Calculated properties

compound & symmetry & case & functional & remark & result \\
\hline
niobium silicide NbSi$_2$ & P6$_2$22, No. 180 & free-standing (10$\bar{1}$0) nanofilm (thickness 0.79 nm), 11 atomic layers, symmetric Si termination, as-cut d$_{12}$ = 0.66 Å to the subsurface Si layer, T = 300 K, I ∥ [0001] & PBEsol on rescaled r²SCAN geometries & not checked against measurements & width-normalized ballistic conductance 3.97 G₀/nm; specific ballistic conductance G$_b$/A 0.393 ×10¹⁵ S/m²; bulk-normalized ballistic conductance per area 1.12; conductivity ratio σ/σ$_{bulk}$ assuming equal, constant relaxation times 0.519 \\
TaN & Fm-3m & free-standing 0.22 nm thick (100) film, 1 atomic layer, 300 K, current along [001] & r²SCAN & not checked against measurements; magnetic here, unlike the bulk, perhaps spuriously & ballistic conductance per width G/W at -0.2 eV relative to the Fermi level 3.88 G₀/nm; ballistic conductance per width G/W at -0.1 eV relative to the Fermi level 4.30 G₀/nm; ballistic conductance per width G/W at +0.1 eV relative to the Fermi level 4.98 G₀/nm; ballistic conductance per width G/W at +0.2 eV relative to the Fermi level 5.29 G₀/nm \\
Pt2Al3 & P-3m1 & free-standing 0.85 nm thick (01-12) film, 12 atomic layers, 300 K, current along [01-1-1] & PBEsol on rescaled r²SCAN geometries & not checked against measurements & ballistic conductance per width G/W at -0.2 eV relative to the Fermi level 3.94 G₀/nm; ballistic conductance per width G/W at -0.1 eV relative to the Fermi level 3.86 G₀/nm; ballistic conductance per width G/W at +0.1 eV relative to the Fermi level 3.20 G₀/nm; ballistic conductance per width G/W at +0.2 eV relative to the Fermi level 2.67 G₀/nm \\
Re & P6$_3$/mmc, No. 194 & free-standing (0001) nanofilm (thickness 4.02 nm), 18-layer slab at 300 K, current in the [1$\bar{1}$00] direction & RPBE on rescaled r²SCAN geometries & not checked against measurements; a lower magnetic state may have been missed & width-normalized ballistic conductance 53.3 G₀/nm; specific ballistic conductance G$_b$/A 1.02 ×10¹⁵ S/m²; bulk-normalized ballistic conductance per area 0.926; conductivity ratio σ/σ$_{bulk}$ assuming equal, constant relaxation times 0.890 \\
Nb3Al & Pm-3n & free-standing 1.01 nm thick (110) film, 11 atomic layers, both faces Nb-terminated and cut 0.92 Å above the next Al layer, 300 K, current along [001] & PBEsol + non-self-consistent spin-orbit coupling on rescaled r²SCAN geometries & not checked against measurements; functionals differ widely on its moments & ballistic conductance per width G/W at -0.2 eV relative to the Fermi level 5.99 G₀/nm; ballistic conductance per width G/W at -0.1 eV relative to the Fermi level 6.34 G₀/nm; ballistic conductance per width G/W at +0.1 eV relative to the Fermi level 5.92 G₀/nm; ballistic conductance per width G/W at +0.2 eV relative to the Fermi level 4.24 G₀/nm \\
intermetallic CuAl$_2$ & I4/mcm, No. 140 & free-standing (100) nanofilm (thickness 1.1 nm), 11-layer slab, Al-terminated on both sides, outermost Al–Al interlayer spacing 1.09 Å before relaxation, ordered F adlayer on the top surface at 3.5 atoms/nm², transport along [010] at 300 K & PBEsol on rescaled r²SCAN geometries & not checked against measurements; partly reconstructed from the ideal cut & width-normalized ballistic conductance 10.4 G₀/nm; specific ballistic conductance G$_b$/A 0.729 ×10¹⁵ S/m²; bulk-normalized ballistic conductance per area 0.763; conductivity ratio σ/σ$_{bulk}$ assuming equal, constant relaxation times 0.597; ballistic conductance normalized to the clean-film value in the same crystallographic direction 0.815 \\
Ta2Si & I4/mcm & free-standing 0.78 nm thick (101) film, 12 atomic layers, both faces Ta-terminated and cut 0.34 Å above the next Si layer, 300 K, current along [1-1-1] & RPBE on rescaled r²SCAN geometries & not checked against measurements & ballistic conductance per width G/W at -0.2 eV relative to the Fermi level 3.83 G₀/nm; ballistic conductance per width G/W at -0.1 eV relative to the Fermi level 4.09 G₀/nm; ballistic conductance per width G/W at +0.1 eV relative to the Fermi level 3.76 G₀/nm; ballistic conductance per width G/W at +0.2 eV relative to the Fermi level 3.80 G₀/nm \\
intermetallic Os$_2$Al$_3$ & I4/mmm, No. 139 & free-standing (001) nanofilm (thickness 0.71 nm), 5-atomic-layer slab, both surfaces Al-terminated, unrelaxed spacing of 1.26 Å to the subsurface Os layer, T = 300 K, transport along [110] & PBEsol + non-self-consistent spin-orbit coupling on rescaled r²SCAN geometries & not checked against measurements & width-normalized ballistic conductance 4.29 G₀/nm; specific ballistic conductance G$_b$/A 0.469 ×10¹⁵ S/m²; bulk-normalized ballistic conductance per area 0.847; conductivity ratio σ/σ$_{bulk}$ assuming equal, constant relaxation times 1.19 \\
Ni & Fm-3m & free-standing 2.2 nm thick (111) film, 11 atomic layers, 300 K, current along [1-21] & r²SCAN on rescaled PBEsol geometries & not checked against measurements & ballistic conductance per width G/W at -0.2 eV relative to the Fermi level 38.6 G₀/nm; ballistic conductance per width G/W at -0.1 eV relative to the Fermi level 39.5 G₀/nm; ballistic conductance per width G/W at +0.1 eV relative to the Fermi level 42.0 G₀/nm; ballistic conductance per width G/W at +0.2 eV relative to the Fermi level 41.7 G₀/nm \\
HfSi2 & Cmcm & free-standing 1.89 nm thick (110) film, 32 atomic layers, both faces Si-terminated and cut 0.38 Å above the next Si layer, 300 K, current along [1-10] & PBEsol + non-self-consistent spin-orbit coupling on rescaled r²SCAN geometries & not checked against measurements & ballistic conductance per width G/W at -0.2 eV relative to the Fermi level 3.58 G₀/nm; ballistic conductance per width G/W at -0.1 eV relative to the Fermi level 3.93 G₀/nm; ballistic conductance per width G/W at +0.1 eV relative to the Fermi level 3.88 G₀/nm; ballistic conductance per width G/W at +0.2 eV relative to the Fermi level 3.66 G₀/nm \\
tantalum carbide TaC & Fm$\bar{3}$m, No. 225 & free-standing (110) nanofilm (thickness 0.47 nm), 3-layer slab at 300 K, current in the [1$\bar{1}$0] direction & r²SCAN & not checked against measurements; magnetic here, unlike the bulk, perhaps spuriously & width-normalized ballistic conductance 5.54 G₀/nm; specific ballistic conductance G$_b$/A 0.906 ×10¹⁵ S/m²; bulk-normalized ballistic conductance per area 0.844; conductivity ratio σ/σ$_{bulk}$ assuming equal, constant relaxation times 0.549; majority-spin ballistic conductance fraction G$_{maj}$/(G$_{maj}$ + G$_{min}$) 51 % \\
RuSi & Pm-3m & free-standing 3.06 nm thick (100) film, 21 atomic layers, both faces Si-terminated, 300 K, current along [010] & PBEsol + non-self-consistent spin-orbit coupling on rescaled r²SCAN geometries & not checked against measurements & width-normalized ballistic conductance 18.8 G₀/nm; specific ballistic conductance G$_b$/A 0.477 ×10¹⁵ S/m²; bulk-normalized ballistic conductance per area 1.09; conductivity ratio σ/σ$_{bulk}$ assuming equal, constant relaxation times 0.669 \\
tantalum arsenide TaAs & I4$_1$md, No. 109 & free-standing (001) nanofilm (thickness 1.17 nm), 8 atomic planes, different top and bottom terminations (top: Ta), ordered array of 8.4 F adatoms per nm² on the upper surface, at 300 K, current flow in the better-conducting in-plane ⟨100⟩ direction & PBEsol + non-self-consistent spin-orbit coupling on rescaled r²SCAN geometries & not checked against measurements & ballistic conductance per width G/W at -0.2 eV relative to the Fermi level 6.10 G₀/nm; ballistic conductance per width G/W at -0.1 eV relative to the Fermi level 6.67 G₀/nm; ballistic conductance per width G/W at +0.1 eV relative to the Fermi level 4.84 G₀/nm; ballistic conductance per width G/W at +0.2 eV relative to the Fermi level 4.32 G₀/nm \\
intermetallic Al$_2$Sc & Fd$\bar{3}$m, No. 227 & free-standing (111) nanofilm (thickness 2.4 nm), 21-atomic-layer slab, both surfaces Al-terminated, unrelaxed spacing of 1.64 Å to the subsurface Sc layer, T = 300 K, transport along [1$\bar{2}$1] & PBEsol on rescaled r²SCAN geometries & not checked against measurements & ballistic conductance per width G/W at -0.2 eV relative to the Fermi level 15.2 G₀/nm; ballistic conductance per width G/W at -0.1 eV relative to the Fermi level 15.0 G₀/nm; ballistic conductance per width G/W at +0.1 eV relative to the Fermi level 10.7 G₀/nm; ballistic conductance per width G/W at +0.2 eV relative to the Fermi level 10.4 G₀/nm \\
tungsten silicide WSi$_2$ & I4/mmm, No. 139 & free-standing (001) nanofilm (thickness 3.12 nm), 24-atomic-layer slab, both surfaces Si-terminated, unrelaxed spacing of 1.29 Å to the subsurface W layer, T = 300 K, transport along [010] & PBEsol on rescaled r²SCAN geometries & not checked against measurements & width-normalized ballistic conductance 8.69 G₀/nm; specific ballistic conductance G$_b$/A 0.216 ×10¹⁵ S/m²; bulk-normalized ballistic conductance per area 1.59; conductivity ratio σ/σ$_{bulk}$ assuming equal, constant relaxation times 1.22 \\
intermetallic PtAl & P2$_1$3, No. 198 & free-standing (100) nanofilm (thickness 1.22 nm), 10-atomic-layer slab, both sides Al/Pt-terminated and cleaved 0.92 Å above the next Al/Pt plane, top side covered by an ordered N overlayer (4.2 atoms nm⁻²), at 300 K, current parallel to the more conductive in-plane <100> axis & PBEsol + non-self-consistent spin-orbit coupling on rescaled r²SCAN geometries & not checked against measurements & ballistic conductance per width G/W at -0.2 eV relative to the Fermi level 3.75 G₀/nm; ballistic conductance per width G/W at -0.1 eV relative to the Fermi level 3.42 G₀/nm; ballistic conductance per width G/W at +0.1 eV relative to the Fermi level 4.07 G₀/nm; ballistic conductance per width G/W at +0.2 eV relative to the Fermi level 4.91 G₀/nm \\